DFT results

tetragonal Ta₂Co₅AlB₂ (#127) / r²SCAN / occupation n_5d per Ta atom 4.0 / Ta 5d-band center vs. E_F (occupied states) -3.22 eV / occupation n_3d per Co atom 7.8 / Co 3d-band center vs. E_F (occupied states) -2.50 eV / occupation n_3p per Al atom 2.5 / Al 3p-band center vs. E_F (occupied states) -3.96 eV
monoclinic RbCl₄F (#15) / r²SCAN+rVV10 / electron DOS effective mass 2.1 m_e / CB effective density of states at 300 K 7.7e+19 per cm³ / energy difference between the first and second conduction bands 0.29 eV / effective mass (holes) 5.1 m_e / valence band DOS mass 13 m_e / effective density of states in the valence band at 300 K 1.2e+21 per cm³